First-principles data

GeO$_{4}$V [I4$_{1}$md] by DFT (r2SCAN) => density 5.44 g/cm³, energy above competing phases 3 meV/atom, cohesive energy 5.54 eV/atom
intermetallic Na$_{3}$Hg [P6$_{3}$/mmc] by DFT (r2SCAN) => density 3.98 g/cm³, energy above competing phases 11 meV/atom, cohesive energy 1.06 eV/atom, states at Fermi level 0.35 per eV per atom [measured: density 3.56 g/cm³ (α, Na3As type, 307 K, X-ray density from lattice parameters)]
terbium gold arsenide (TbAuAs$_{2}$) [Cmce] by DFT (r2SCAN) => density 10.23 g/cm³, energy above competing phases 86 meV/atom, states at Fermi level 0.15 per eV per atom
Cs$_{5}$I$_{3}$Se [P4/mmm] by r2SCAN+rVV10 => density 4.30 g/cm³, energy above competing phases 73 meV/atom, cohesive energy 2.79 eV/atom
CdFeO3 [R-3] by DFT (r2SCAN) => density 6.26 g/cm³, energy above competing phases 31 meV/atom, cohesive energy 4.17 eV/atom, states at Fermi level 0.24 per eV per atom
Ag3Te4Cl [R3m] by r2SCAN+rVV10 => density 5.65 g/cm³, energy above competing phases 77 meV/atom, cohesive energy 2.73 eV/atom
magnesium cobalt hydride (Mg$_{2}$CoH$_{5}$) [P4/nmm] by DFT (r2SCAN) => density 2.93 g/cm³, energy above competing phases -59 meV/atom, cohesive energy 2.78 eV/atom [measured: density 2.882 g/cm³]
iron gallium sulfide (Fe$_{2}$Ga$_{2}$S$_{5}$) [P$\bar{3}$m1] by r2SCAN+rVV10 => density 4.02 g/cm³, energy above competing phases 42 meV/atom, cohesive energy 4.13 eV/atom
GeO2 [I-43m] by DFT (PBE) => density 2.80 g/cm³, energy above competing phases 16 meV/atom, cohesive energy 4.90 eV/atom [measured: GeO2 (phase not stated): density 4.28 g/cm³, cohesive energy 5.01 eV per atom (heats of formation)]
lithium iron cobalt germanide (LiFeCoGe) [F$\bar{4}$3m] by DFT (r2SCAN) => density 6.96 g/cm³, energy above competing phases 105 meV/atom, cohesive energy 3.87 eV/atom, states at Fermi level 0.16 per eV per atom
F$_{7}$InTe [P$\bar{1}$] by r2SCAN+rVV10 => density 4.19 g/cm³, energy above competing phases 38 meV/atom, cohesive energy 3.75 eV/atom
potassium uranium technetium oxide (K$_{2}$UTcO$_{6}$) [Fm$\bar{3}$m] by DFT (r2SCAN) => density 6.17 g/cm³, energy above competing phases -20 meV/atom, cohesive energy 5.57 eV/atom
LiGaO2 [I41/amd] by DFT (PBE) => density 4.98 g/cm³, energy above competing phases 96 meV/atom, cohesive energy 4.54 eV/atom [measured: LiGaO2 (phase not stated): density 4187 kg/m³ (single crystal, orthorhombic 2mm)]
LaY3P4 [R-3m] by r2SCAN+rVV10 => density 4.60 g/cm³, energy above competing phases 14 meV/atom, cohesive energy 5.79 eV/atom, states at Fermi level 0.07 per eV per atom
BrI$_{3}$Ta [Cm] by r2SCAN+rVV10 => density 6.14 g/cm³, cohesive energy 3.50 eV/atom
V2O(BO3) [Pnma] by DFT (r2SCAN) => density 4.34 g/cm³, energy above competing phases 8 meV/atom, cohesive energy 6.41 eV/atom, states at Fermi level 0.38 per eV per atom